Compound	Space group	Case	Functional	Remark	Defect formation enthalpy with the Fermi energy at midgap [eV]
T-YTaO4	I41/a	O vacancy, in the growth that favours it most	r²SCAN with HSE06 band edges	further charges may be stable	0.45
Ta2FePtSn2	I-42d	interstitial H, in the growth that favours it most	r²SCAN with HSE06 band edges	-	1.09
Rb2Ag4S3	C2/m, monoclinic	F incorporated on the S sublattice, site 4i at 0.36 0 0.46, in the growth that favours it most	r²SCAN with HSE06 band edges	further charges may be stable	1.11
pyrite-type MgTe2	-	O incorporated on the Te sublattice, in the growth that favours it most	r²SCAN+rVV10 with HSE06 band edges	-	2.65
LiScO2	I4_1/amd, tetragonal	N incorporated on the O sublattice, in the growth that favours it most	r²SCAN with HSE06 band edges	-	1.47
BaGa2Si2O8	C2/c, monoclinic	Al incorporated on the Si sublattice, site 8f at 0.14 0.07 0.9, in the growth that favours it most	r²SCAN with HSE06 band edges	further charges may be stable	0.98
IrPTe	Pbca, orthorhombic	vacancy on the Te sublattice, in the growth that favours it most	r²SCAN with HSE06 band edges	further charges may be stable	2.92
Cu2CdSnTe3S	Cm, monoclinic	vacancy on the Te sublattice, site 2a at 0.61 0 0.19, in the growth that favours it most	r²SCAN+rVV10 with HSE06 band edges	further charges may be stable	1.35
ordered Mg0.75Cd0.25Te	P-43m, cubic	N incorporated on the Te sublattice, in the growth that favours it most	r²SCAN+rVV10 with HSE06 band edges	further charges may be stable	1.79
TlDySe2	R-3m, rhombohedral	vacancy on the Dy sublattice, in the growth that favours it most	r²SCAN+rVV10 with HSE06 band edges	-	-1.34
Cu2CdGeTe2Se2	C2, monoclinic	F incorporated on the Se sublattice, in the growth that favours it most	r²SCAN+rVV10 with HSE06 band edges	-	1.53
tetradymite-type Bi2Te2Se	R-3m, rhombohedral	vacancy on the Te sublattice, in the growth that favours it most	r²SCAN+rVV10 with HSE06 band edges	further charges may be stable	0.94
CaB2C2	I4/mcm, tetragonal	Be incorporated on the B sublattice, in the growth that favours it most	r²SCAN with HSE06 band edges	further charges may be stable	1.70
WO2Cl2	Pmc2_1, orthorhombic	vacancy on the Cl sublattice, in equilibrium with the phases into which the crystal would decompose	r²SCAN+rVV10 with HSE06 band edges	further charges may be stable	0.25
SrZnAsF	P4/nmm, tetragonal	Li incorporated on the Sr sublattice, in the growth that favours it most	r²SCAN with HSE06 band edges	-	0.40
ordered Rb0.5Na0.5ZnP	P-3m1, trigonal	C incorporated on the P sublattice, in the growth that favours it most	r²SCAN with HSE06 band edges	-	2.66